{"formula": "(H3O)KBeF4", "sg": "P3", "xc": "r²SCAN+rVV10", "mean atomic volume [Å3/atom]": 11.1}
{"formula": "RhTeF", "sg": "P63/mmc", "xc": "r²SCAN+rVV10", "calculated band-gap energy [eV]": 0.88}
{"formula": "Cr2RuP", "sg": "I-42m, tetragonal", "xc": "PBE", "magnetic moment [μB/atom]": 0.00}
{"formula": "SrVF6", "sg": "Fm-3m, cubic", "xc": "r²SCAN+U", "crystallographic density Dx [g/cm³]": 2.72, "decomposition energy (negative if stable) [meV atom⁻¹]": 31}
{"formula": "vacancy-ordered double perovskite Rb2TiCl6", "sg": "Fm-3m", "xc": "HSE06", "calculated band-gap energy [eV]": 3.45}
{"formula": "LiAlSi4O10", "sg": "P2/c, monoclinic", "xc": "r2SCAN", "magnetic moment [μB/atom]": 0.00}
{"formula": "CsSc(SH)4", "sg": "C2/m, monoclinic", "xc": "r²SCAN+rVV10", "formation energy [eV per atom]": -0.89}
{"formula": "KNaNiF5", "sg": "Pmmm", "xc": "r²SCAN+U", "largest local moment [μ_B]": 0.90, "net magnetization [T]": 0.00, "energy change from FM to the most stable non-FM ordering [meV per magnetic atom]": -89}
{"formula": "Li7Rh5Ir2B4", "sg": "Amm2", "xc": "r2SCAN", "magnetic moment [μB/atom]": 0.00}
{"formula": "Na11Zr8Ti2S24", "sg": "C2/m, monoclinic", "xc": "PBEsol", "formation energy [eV per atom]": -1.49}
{"formula": "SiCl", "sg": "P-3m1, trigonal", "xc": "r²SCAN+rVV10", "calculated band-gap energy [eV]": 1.32}
{"formula": "Sr2MgHg3Bi4", "sg": "P3m1, trigonal", "xc": "r²SCAN+rVV10", "formation energy [eV per atom]": -0.43}
{"formula": "Ta6CN2", "sg": "P-3m1", "xc": "r2SCAN", "bulk modulus B0 [GPa]": 283}
{"formula": "Li3Ni7Zn2B6", "sg": "C222, orthorhombic", "xc": "r2SCAN", "magnetic moment [μB/atom]": 0.00}
{"formula": "cubic perovskite BaRuO3", "sg": "Pm-3m, cubic", "xc": "r²SCAN, from the elastic constants", "vL (polycrystal) [km/s]": 6.48, "vt (polycrystal) [km/s]": 3.69, "Debye characteristic temperature from elastic data [K]": 520}
{"formula": "Co4H", "sg": "I4/mmm, tetragonal", "xc": "r2SCAN", "largest local moment [μ_B]": 1.90, "net magnetization [T]": 1.80, "magnitude of the spin polarization at the Fermi level [%]": 71, "energy change from FM to the most stable non-FM ordering [meV per magnetic atom]": 189}